r2SCAN run on amorphous Ga-Zn oxide (Ga:Zn = 1:5), O atom (bonded to 2 Ga and 1 Zn; to 2 Ga and 2 Zn without the defect; 2.79 Å from the defect) at an O vacancy holding two H (charge 0; as two H on metals; the missing O was bonded to 2 Ga and 1 Zn; nearest metals Ga at 1.8 Å, Zn at 2.0 Å, Ga at 2.8 Å, Zn at 3.2 Å and Zn at 3.3 Å) (remark: such values missed their lab check; a learned potential made the glass; includes a lasting rearrangement of the glass; the sign means little, as η is near 1) finished: NQCC C_Q for ¹⁷O = -5.18 MHz, quadrupole asymmetry parameter η = 0.96
HSE06 run on model 2 of the a-HfO2/a-SiO2 interface with a nearby O vacancy and added F, 1.0 Å into the a-HfO2 from interface 1 (remark: one site in one model) finished: net spin moment of the cell at charge +1 = 0.00 μ_B, shortest bond length of the F atom, to Hf, charge state +1 = 2.183 Å, net atomic charge on the F atom from IAO population analysis, charge state +1 = -0.48 e
LDA run on GaInSe3 monolayer, α-In2Se3 structure, selenium-gallium-selenium-indium-selenium from the bottom, optimized from a polar initial structure, lower metal tetrahedrally and upper metal octahedrally coordinated (remark: not checked against measurements) finished: lattice constant a = 3.877 Å, vertical centre-to-centre distance between the highest and lowest atoms = 6.43 Å, out-of-plane offset of the central anion from the metals' mean height, positive upward = 0.314 Å, out-of-plane polarization P_2D (positive upward) = -11.50 pC/m, electrostatic potential jump across the slab, top minus bottom vacuum = -1.298 V
PBEsol ΔSCF on r2SCAN+rVV10 geometries run on clean (111) facet of bixbyite-structured In2O3, surface O atom (bonded to 3 In, and to Mo of the adsorbate; 0.3 Å below the adsorbate-free surface's top heavy atom) beside intact adsorbed MoO2Cl2, surface coverage 0.56 nm⁻² (remark: its lab check passed, but had no case like this; at best metastable, as a reacted form is lower) finished: O 1s core ionization energy (relative to the vacuum level of the surface with no adsorbate, calibrated using one experimental peak) = 536.12 eV, binding energy offset of the oxygen 1s photoemission peak from the substrate's own peak = 1.01 eV
B3LYP-D4/C-PCM run on first transition state in the aqueous cleavage of the Si-Si bond of SiH-Si at a corner of a ten-atom cage cut from silicon and capped with H, as on a (111) face (a cluster model of silicon) by NH2O⁻, 3 further explicit waters, etchant at 1 mol/L, associative path; at this point: Si-O forms finished: Si–Si_LG distance (LG: leaving group) = 2.342 Å, absolute value of the imaginary frequency = 77 cm-1, forming Si–O bond distance = 2.523 Å, ∠(forming bond, bond to LG) = 81 degrees
r2SCAN run on amorphous In-Zn oxide (In:Zn = 1:1), In atom (bonded to 5 O at 2.05 to 2.32 Å), defect-free, quenched sample 6 (remark: such values missed their lab check, which had only other elements; a learned potential made the glass) finished: QCC C_Q for In-115 = 242 MHz, quadrupole asymmetry parameter η = 0.33
optB88-vdW on rev-vdW-DF2 geometries run on clean Ni(111) single-crystal surface, ordered monolayer of the carboxylic acid C11H5F17O2 (R-COOH → RCOO* + ½ H2, R = 1H,1H,2H,2H-perfluorodecyl), 2.4 molecules/nm², 1 per cell (remark: not checked against measurements; uncertain by about 0.2 μB) finished: adsorbate-induced shift in the spin moment of the FM slab = 0.2 μB per molecule
r2SCAN+rVV10 run on a 6-atom Nb cluster on Ir(111), lowest form found, unreacted with the surface (remark: this method missed its lab check; the program warned about an electronic state) finished: energy to remove one atom from the cluster as an isolated adatom = -0.23 eV
LAK on r2SCAN geometries run on amorphous In-Ga-Zn oxide (In:Ga:Zn = 10:1:1), O atom (bonded to 1 In and 3 Zn; 3.56 Å from the defect) at interstitial H (charge -1; as a hydroxyl; nearest metals Ga at 2.4 Å, In at 2.6 Å, In at 2.7 Å, In at 2.7 Å and In at 3.2 Å) (remark: such values missed their lab check; a learned potential made the glass; metals trap two of the electrons, and in HSE06 such forms are almost never as stable as charge +1; includes a lasting rearrangement of the glass) finished: NQCC C_Q for ¹⁷O = 1.97 MHz
RPBE run on N diffusion along the Σ5 (001) twist grain boundary in fcc Rh (remark: the same calculation in r2SCAN missed its lab check) finished: energy penalty for substitutional occupancy by N relative to its most stable state there = 0.59 eV, interstitial N energy relative to the most stable N site there = 0.00 eV
r2SCAN+rVV10 run on H-terminated Si(100)-(2×1) (one H per dimer atom), etch step (*Si)2(*SiH)SiH + H2O2(g) → (*Si)(*SiH)SiH(OH) + *Si(OH) (H2O2 breaking the Si-Si back bond; biaxially strained by -2%), computational cell spanning 1.14 nm² in the surface plane finished: dipole moment change Δμ_z per cell (z pointing out of the surface, after minus before the step, any volatile product removed) = 0.12 e Å
r2SCAN ΔSCF run on amorphous indium zinc oxide with an atomic In:Zn ratio of 1:2, metal atom (of those within 4 Å) whose 1s level changes most at interstitial H (charge +1) (remark: not checked against measurements; a learned potential made the glass; without the cell's charged background, about 0.2 eV higher per unit of positive charge; some sites aren't minima in HSE06; some sites include a lasting rearrangement of the glass) finished: Zn 2p core-level shift (CLS) averaged over 21 Zn sites and referenced to the mean Zn binding energy in the defect-free film = 0.25 eV, lowest Zn 2p binding energy shift among 21 Zn sites with respect to the Zn average in the defect-free film = -0.22 eV, ΔBE(Zn 2p) relative to the Zn mean in the defect-free film (max of 21 Zn sites) = 0.55 eV, Zn 2p XPS binding-energy shift from the element's average in the defect-free film (mean over the 17 sites 4-fold coordinated by O) = 0.28 eV, Zn 2p XPS binding-energy shift from the element's average in the defect-free film (mean over the 3 sites 5-fold coordinated by O) = 0.00 eV
r2SCAN run on monoclinic HfO2, nearest-neighbor Nb_Hf–F_i pair, energetically preferred configuration in each charge state (remark: not checked against measurements) finished: (1+/0) CTL above the VBM = 0.39 eV, shift per unit pressure of the (+1/0) defect level measured from the valence band edge, E_T − E_V = 24 meV/GPa, pressure coefficient of E_C − ε(+1/0) = -19 meV/GPa
PBEsol on HSE06 geometries run on AlN, nearest-neighbor Sc_Al–Zr_Al pair, charge 0, spin 1/2, about C1 symmetry, nucleus: Al with 4 N at 1.86 to 1.91 Å, 3.08 Å from the atom with the most spin finished: ²⁷Al quadrupolar coupling constant = 3.37 MHz, ∫(ρ↑ − ρ↓) dV over the atom's Voronoi cell = 0.067 electrons
r2SCAN run on Janus monolayer of TaOClI (NbOI2-type) with Cl facing up and I facing down, initialized with a polar distortion and relaxed (remark: not checked against measurements; it has no polar well) finished: VBM relative to the vacuum level above = -6.071 eV, conduction band edge E_c relative to the vacuum level on the upper side = -4.929 eV
G0W0@ωB97X-D3(BJ)//ωB97X-D3(BJ) run on gaseous NbMe2, name: dimethylniobium (remark: not checked against measurements) finished: electron binding energy of occupied level 7, numbered downward from the highest with degenerate levels taken together = 10.2 eV, electron binding energy of occupied level 8, numbered downward from the highest with degenerate levels taken together = 13.6 eV, electron binding energy of occupied level 9, numbered downward from the highest with degenerate levels taken together = 21.4 eV, electron binding energy of occupied level 10, numbered downward from the highest with degenerate levels taken together = 38.3 eV
BEEF-vdW on rescaled rev-vdW-DF2 geometries run on subsurface interstitial N under the Si-terminated NbSi2(10-12) surface, 1.0 N atoms/nm², most stable site up to 2.15 Å deep (remark: the same calculation in rev-vdW-DF2 missed its lab check on pure metals) finished: energy change on absorbing one nitrogen atom from NH3 gas, leaving 3/2 H2 in the gas phase (negative if energy is released) = 1.13 eV, E − E(N on surface) = 1.41 eV
r2SCAN run on Cu at a Si site of the coincidence interface joining the (110) face of tetragonal MoSi2 to the (110) face of bcc Ta, 1.06 nm² of interface per solute atom, supercell with 3:7 surface cells, rotation angle 24.7°, in-plane strains in Ta of 1.4% and -3.1% (remark: not checked against measurements; an idealized interface, with no sites tried inside the Ta; the conductor would break within itself first) finished: E_FS^seg, bulk MoSi2 substitutional site to MoSi2 fracture surface (negative if bound) = -0.92 eV
harmonic transition-state theory on optB88-vdW//rev-vdW-DF2 run on the reaction Al(CH3)3* → Al(CH3)2* + CH3* on Al/Ni-terminated NiAl(110) precovered with 3.2 PF3 per nm², 0.94 nm² cell (remark: the same calculation in rev-vdW-DF2 missed its lab check on clean surfaces' barriers; it may split as it lands) finished: log10 k_fwd (s⁻¹) at 200 °C = 11.0, log10 k_fwd (s⁻¹) at 300 °C = 11.2, log10 k_fwd (s⁻¹) at 400 °C = 11.5
ωB97X-D3(BJ) run on gaseous NbF5(SMe2), name: (dimethyl sulfide)pentafluoroniobium finished: net Hirshfeld charge on the Nb atom = 0.99 e, min. signed Hirshfeld charge on one F atom = -0.27 e, most positive stockholder (Hirshfeld) charge of any F atom = -0.23 e, total Hirshfeld charge on the Me₂S ligand = 0.27 e
DD-PBE0 on HSE06 geometries run on 4H-SiC (P63mc), Be on Si's site next to F on C's site, 4H polytype, charge 0, spin 1/2, on the hexagonal site of Si and the quasi-cubic site of C, about C1 symmetry, nucleus: Si with 3 C at 1.83 to 1.85 Å and 1 F at 1.85 Å, 3.45 Å from the atom with the most spin (remark: this charge is never the stable one; the isotropic part lacks core polarization) finished: ²⁹Si a_iso = -7.83 MHz, axial spin-dipolar term b of the ²⁹Si A-tensor (A∥ = a_iso + 2b) = -5.83 MHz
r2SCAN ΔSCF on r2SCAN+rVV10 geometries run on clean (-111)-oriented monoclinic ZrO2 surface, C atom (bonded to 2 H, C and Ga; C-C 1.53 Å, C-Ga 2.00 Å) of intact adsorbed GaEt3, surface coverage 0.75 nm⁻² (remark: its lab check passed, but had no case like this) finished: C 1s core ionization energy (relative to the vacuum level of the surface with no adsorbate, calibrated using one experimental peak) = 288.57 eV
PBEsol run on a-SiO2 (4.1 OH/nm²), band of the bend of CH bonded to two C and Ru (mixed with the C-C stretch of CH bonded to two C and Ru; the highest in wavenumber of 4 such; 2 modes per cell) at the reacting site before the step O-H* + O-Ru(C5H5)* → (O)2Ru* + CpH (earlier: RuCp2 binds at O-H and loses Cp as CpH), cell covering 1.5 square nanometres (remark: not checked against measurements; one small patch, and a learned potential made the glass; rough, from few k-points) finished: in-plane IR intensity per cell (x + y) = 1.2 km/mol
transition-state theory with Eckart tunneling on ωB97M-V//ωB97X-D3(BJ) run on the gas-phase ligand exchange WH3Cl3 + SiH4 → WH4Cl2 + SiH3Cl (remark: not checked against measurements) finished: log₁₀ reaction probability per collision (100 °C, high-pressure limit) = -13.1, log₁₀ reaction probability per collision (200 °C, high-pressure limit) = -11.2, log₁₀ reaction probability per collision (300 °C, high-pressure limit) = -9.9, log₁₀ reaction probability per collision (400 °C, high-pressure limit) = -9.0
r2SCAN run on RuSi (Pm-3m), Fe_i center (remark: not checked against measurements) finished: solution energy of Fe relative to bulk Fe = 6.36 eV
ωB97X-D3(BJ) run on transition state for gas-phase oxidative addition of H2S to PtCl2(CO) to give PtH(SH)Cl2(CO), on the singlet surface finished: interatomic distance R(S-H) of the cleaving bond = 2.16 Å, Mayer bond order for the S-H bond being cleaved = 0.24, forming Pt–S bond length = 2.26 Å, Mayer bond order of the forming Pt-S bond = 0.94, forming Pt–H bond length = 1.54 Å, Mayer bond order of the forming Pt-H bond = 0.78
r2SCAN run on wurtzite BeO (P6_3mc), V_O center, total magnetic moment 0 μB for q = +2 and 1 μB for q = +1 finished: offset ΔQ of the potential energy curve minima for charge states +2 and +1 = 1.80 amu^½ Å, max. atomic displacement, +2/+1 = 0.37 Å
r2SCAN+rVV10 run on layered hexagonal AlN co-doped with 8.33 cat% Mg and 8.33 cat% Si, held flat, Al40Mg4Si4N48 SQS supercell, one configuration, coherent with wurtzite (0001) at +3% biaxial strain (remark: not checked against measurements) finished: cell length a = 3.202 Å, c lattice parameter = 4.251 Å
RPBE run on Mg at the Σ3 (111)[1-10] symmetric tilt grain boundary in bcc W, one solute atom per 0.70 nm² (remark: the same calculation in r2SCAN missed its lab check) finished: impurity segregation energy from substitutional solution in bulk tungsten, energetically most favourable site (negative if bound) = -0.67 eV
HSE06 run on monoclinic Ga2O3, nearest-neighbor Ti_Ga–O_i pair, charge 0, spin 1/2, on the Ga site with 6 O at a mean 2.00 Å, about C1 symmetry, nucleus: Ti with 7 O at 1.92 to 2.22 Å, part of the defect, 1.93 Å from the atom with the most spin (remark: transition-metal guests' couplings missed their lab check; this charge is never the stable one) finished: ⁴⁷Ti principal hyperfine coupling constant (smallest in magnitude) = 5.30 MHz, intermediate-magnitude principal value of the ⁴⁷Ti hyperfine tensor = 5.81 MHz, largest-magnitude principal value of the ⁴⁷Ti hyperfine tensor = 6.30 MHz, core-polarization contribution to the ⁴⁷Ti isotropic hyperfine coupling = -1.37 MHz
LAK with a full core hole on r2SCAN geometries run on amorphous In-Ga-Zn oxide (In:Ga:Zn = 1:2:1), hydroxyl's O at interstitial H (charge +1) (remark: such values missed their lab check; a learned potential made the glass; some sites include a lasting rearrangement of the glass) finished: 1σ dispersion of the change in X-ray absorption centroid position at the oxygen K edge over 32 sites = 0.24 eV, mean change in the first moment of the O K-edge absorption spectrum of each atom on introducing the defect, over the 8 O atoms bonded to 2 Ga = 0.95 eV, site-averaged oxygen K-edge X-ray absorption centroid shift (5 sites bonded to 1 gallium and 1 zinc atoms, each referenced to the same atom without the defect) = 0.89 eV, site-averaged oxygen K-edge X-ray absorption centroid shift (3 sites bonded to 2 indium and 1 zinc atoms, each referenced to the same atom without the defect) = 0.82 eV, site-averaged oxygen K-edge X-ray absorption centroid shift (5 sites bonded to 1 indium and 1 gallium atoms, each referenced to the same atom without the defect) = 1.26 eV, shift of the O K-edge absorption centroid relative to the same atom without the defect, mean over the 3 sites bonded to 1 In, 1 Ga and 1 Zn = 0.87 eV
r2SCAN+rVV10 run on amorphous GeSe2, one H2 molecule, at one cell's bottleneck, centred 2.29 Å from the nearest atom of the undisturbed glass, closest contact H to Se 2.49 Å (remark: a learned potential made the glass) finished: hop length d over the migration barrier = 4.5 Å, maximum net displacement of a glass atom in the jump over the barrier = 0.3 Å, activation energy for that single hop out of the shallower well (coarser computational settings) = 0.26 eV, saddle-point energy of that single hop relative to its lower-energy endpoint (lower-precision settings) = 0.33 eV